Calculated properties

crystal  case  method  remark  result
amorphous 1:3:6 indium-gallium-zinc oxide  Zn atom (bonded to 4 O; 3.67 Å from the defect) at interstitial H (charge -1; as a hydroxyl; nearest metals Zn at 2.4 Å, Ga at 2.4 Å, Zn at 2.6 Å, Ga at 2.9 Å and Zn at 3.2 Å)  DFT (r2SCAN)  not checked against measurements; a learned potential made the glass; it may ionize in a larger cell; metals trap two of the electrons, and in HSE06 such forms are almost never as stable as charge +1; without the cell's charged background, about 0.2 eV higher per unit of positive charge; with the core hole its sign may differ  Zn 1s XPS binding energy shift (initial-state approximation) referenced to the mean of all Zn sites in the defect-free film -0.39 eV; Zn 1s BE shift (initial state only, same atom, defective minus pristine) -0.31 eV
substrate-free brookite-type TiO₂ film ((100) orientation, 6 cation layers)  orientation given for a 9.2 × 5.4 × 5.1 Å bulk cell, top and bottom each with 1 × (O exchanged for 2 Cl) per 28 Å²  HSE06 on r²SCAN+rVV10 geometries  not checked against measurements; the k-mesh can miss a band edge  EA (bulk band edge, mean of both faces) 5.51 eV
SiHN(C(CH₃)(NCH(CH₃)₂))(CH(CH₃)₂) adsorbate on the (0001) face of cobalt  -  rev-vdW-DF2  -  d(Si–H) in the adsorbate 1.72 Å
amorphous In-Ga-Zn oxide (In:Ga:Zn = 1:3:2)  O atom (bonded to 2 In, 1 Ga and 1 Zn; 2.91 Å from the defect) at an O vacancy holding one H (charge -1; as H on metal; the missing O was bonded to 1 In, 1 Ga and 1 Zn; nearest metals Zn at 1.5 Å, Ga at 1.6 Å, In at 2.4 Å, Ga at 3.1 Å and Zn at 3.3 Å)  HSE06 on r²SCAN geometries  such values missed their lab check; a learned potential made the glass; the structure isn't a minimum in HSE06; metals trap two of the electrons, and in HSE06 such forms are almost never as stable as charge +1  C_Q(¹⁷O) 2.58 MHz